Computed values

| Compound | Space group | Case | Theory | Remark | Defect formation energy [eV] |
|---|---|---|---|---|---|
| Ti3Al2 | R-3m | neutral Ti vacancy (next to 6 Al and 8 Ti), 35-atom cell, Ti-rich | PET-OMat-S (machine-learned potential) | - | 1.75 |
| Ti3NTe | Cmcm | neutral H interstitial (H_i), 30 atoms per supercell, pure elements as reference | GGA-PBEsol | - | -0.42 |
| HfAu6In | C2/m | neutral missing Au atom (VAu) (next to 8 Au, 1 Hf and 3 In), 32 atoms per supercell, pure elements as reference | HSE06 hybrid DFT | doubtful: it includes the strain energy of another functional's geometry | 0.41 |
| SrRhCoO6 | P312 | neutral Co interstitial, 27-atom cell, from the pure elements | GGA-PBEsol | - | -3.49 |
| HfTi3Zn8 | P3m1 | neutral Zn-on-Ti antisite (next to 4 Ti and 12 Zn), 36-atom cell, from the pure elements | r2SCAN meta-GGA | doubtful | 1.18 |
| SnSi5Ge6 | P2 | neutral missing Si atom (VSi) (site 1 of 3), 24 atoms per supercell, pure elements as reference | SOGGA11 | - | 1.41 |
| W3VS4Se4 | P3m1 | neutral Se-on-S antisite (Se_S) (site 3 of 4), 36 atoms per supercell, pure elements as reference | MACE-MPA-0 (machine-learned potential) | doubtful: it includes the strain energy of another functional's geometry | 0.51 |
| Cd3ZnO4 | Cmmm | neutral Zn-on-Cd antisite (ZnCd) (site 1 of 2), 32 atoms per supercell, pure elements as reference | r2SCAN+D4 | - | -0.31 |
| Ti4TaC4 | I4/m | neutral missing Ta atom (VTa), 36 atoms per supercell, pure elements as reference | GGA-PBEsol | - | 5.03 |
| Sn2Ge5Si | Pm | neutral missing Sn atom (VSn) (next to 2 Ge and 2 Si), 32 atoms per supercell, pure elements as reference | r2SCAN meta-GGA | - | 3.31 |
| Sn3Ge4C | P3m1 | neutral missing C atom (VC), 32 atoms per supercell, pure elements as reference | SevenNet-0 (machine-learned potential) | doubtful: it relaxed to a cell whose proportions differ from the given one's by over 8% | -2.54 |
| TiPtSi | Pnma | neutral Li interstitial (Li_i), 24 atoms per supercell, pure elements as reference | SevenNet-l3i5 (machine-learned potential) | - | 3.00 |
| PtNi3Al4 | I4/mmm | neutral Al-on-Pt antisite (AlPt), 32 atoms per supercell, pure elements as reference | r2SCAN+SOC | doubtful: it includes the strain energy of another functional's geometry | 2.44 |
| CrCo2Ge | Fm-3m | neutral missing Ge atom (VGe), 32 atoms per supercell, pure elements as reference | GGA-PBEsol | - | 3.31 |
| LiZn2GaO4 | I-42m | neutral Li-on-Zn antisite, 32-atom cell, from the pure elements | MS0 | doubtful: it includes the strain energy of another functional's geometry | 0.73 |
| HfTiAsP | P63mc | neutral Ti vacancy, 32-atom cell, from the pure elements | HSE06 hybrid DFT | doubtful: it includes the strain energy of another functional's geometry | 3.38 |
| WCr3 | Fm-3m | neutral W-on-Cr antisite (next to 8 Cr), 32-atom cell, W-rich | BEEF-vdW | doubtful: it includes the strain energy of another functional's geometry | 0.26 |
| Cd5S4Se | I-4 | neutral missing S atom (VS), 30 atoms per supercell, pure elements as reference | MACE-MPA-0 (machine-learned potential) | - | 2.59 |
| In3Al2AsSb4 | Imm2 | neutral Sb-on-In antisite (site 3 of 3), 30-atom cell, from the pure elements | DFT-LDA | doubtful: it includes the strain energy of another functional's geometry | 1.44 |
| CdZnO2 | Cm | neutral missing O atom (VO) (site 7 of 8), 32 atoms per supercell, pure elements as reference | MACE-MPA-0 (machine-learned potential) | - | 2.71 |
| NaLiSn2Br6 | R3 | neutral Li-on-Sn antisite (LiSn) (site 1 of 2), 30 atoms per supercell, pure elements as reference | r2SCAN meta-GGA | doubtful: it includes the strain energy of another functional's geometry | -1.18 |
| V6AuSi | Pm-3 | neutral missing Si atom (Va_Si), 32 atoms per supercell, pure elements as reference | r2SCAN meta-GGA | - | 4.86 |
| Al6PAs5 | C222 | neutral As vacancy (site 3 of 3), 48-atom cell, from the pure elements | HSE06 hybrid DFT | - | 4.53 |
| Na2H4AlO4Cl | P4/nmm | neutral missing Cl atom (VCl), 48 atoms per supercell, pure elements as reference | r2SCAN meta-GGA | - | 4.65 |